{"compound": "OH-terminated amorphous SiO2 (4.1 OH nm⁻²)", "system": "C atom (in C4H10O2Si; bonded to 2 H, O and C; one of 2 alike) of the adsorbed product of the step O-H* + O-Si(OEt)3* → (O)2Si(OEt)2* + EtOH (earlier: Si(OEt)4 binds at O-H and loses OEt as EtOH), coverage 0.69 per nm²", "method": "r2SCAN ΔSCF on r2SCAN+rVV10 geometries", "remark": "its lab check passed, but had no case like this; one small patch, and a learned potential made the glass; the surface is metastable, as it has a lower form; the product may have lower forms", "C 1s BE (vs. E_vac of the adsorbate-free surface, one-point calibration to experiment) [eV]": 292.22}
{"compound": "gas-phase reaction SiI3OCH3 → SiI2OCH3 + I", "method": "a collision-limit estimate on ωB97M-V//PBE0-D3(BJ) with Lindemann falloff", "remark": "not checked against measurements", "log10(k_max / s⁻¹) at 300 °C in 100 Pa N2, with k_max an upper bound on the rate constant": -8.9}